* wolfram (Im-3m, no. 229), random substitution of tungsten by zirconium, 3.0 per 100 lattice sites: DFT (PBEsol) minimum interatomic distance r_min for Zr-Zr pairs 2.77 Å, closest Zr···W contact 2.73 Å, minimum interatomic distance r_min for W-W pairs 2.64 Å
* zirconium disilicide (Cmcm, no. 63), random substitution of zirconium by silicon, 11.8 per 100 lattice sites, or 35% of the Zr sites: DFT (PBEsol) (remark: the lattice partly rebuilt itself on relaxing; not fully relaxed) minimum interatomic distance r_min for Zr-Zr pairs 3.36 Å, closest Zr···Si contact 2.62 Å, minimum interatomic distance r_min for Si-Si pairs 2.27 Å
* elemental tantalum (Im-3m, no. 229), random substitution of tantalum by zirconium, 3.0 per 100 lattice sites: DFT (PBEsol) minimum interatomic distance r_min for Zr-Zr pairs 2.91 Å, closest Zr···Ta contact 2.86 Å, minimum interatomic distance r_min for Ta-Ta pairs 2.74 Å